AK13 run on AsKTe₂ (space group R3m, No. 160) finished: mean electron effective mass = 0.23 electron masses